Calculated properties

When Sr₁₇MnCu₁₈P₁₈ (P3m1, No. 156) is calculated with r²SCAN, the shear modulus is 47 GPa and the Young's modulus is 115 GPa.

We ran r²SCAN+U on iron(II) titanate (FeTiO₃) (P-1, No. 2) and found that its shear modulus is 67 GPa and its Young's modulus is 178 GPa.

We ran r²SCAN on SrGe₃ (I4/mmm, No. 139) and found that its shear modulus is 36 GPa and its Young's modulus is 87 GPa.

We ran r²SCAN+U on Li₄Ni₃Mn₃W₂O₁₆ (Cm, No. 8) and found that its shear modulus is 70 GPa and its Young's modulus is 177 GPa.

When CuBeGaTe₃ (Cm, No. 8) is calculated with r²SCAN, the shear modulus is 32 GPa and the Young's modulus is 80 GPa.

We ran r²SCAN on delta-tantalum nitride and found that its shear modulus is 120 GPa and its Young's modulus is 324 GPa. Measurements on TaN (hcp) find a Young's modulus of 575.6 GPa.

When LaMn16Rh15Si16 (Cm) is calculated with r²SCAN, the shear modulus is 55 GPa and the Young's modulus is 146 GPa.

When Co₄Cd (I4/m, No. 87) is calculated with r²SCAN, the shear modulus is 66 GPa and the Young's modulus is 173 GPa.

We ran r²SCAN+rVV10 on Er2TeS (R3m) and found that its shear modulus is 54 GPa and its Young's modulus is 135 GPa.

We ran r²SCAN on Cu₂ZnSnTe₂Se₂ (C2, No. 5) and found that its shear modulus is 25 GPa and its Young's modulus is 66 GPa.

When HfMoN (P4/nmm, No. 129) is calculated with r²SCAN, the shear modulus is 157 GPa and the Young's modulus is 394 GPa.

We ran r²SCAN on ZrAgZn (P4/nmm, No. 129) and found that its shear modulus is 21 GPa and its Young's modulus is 58 GPa.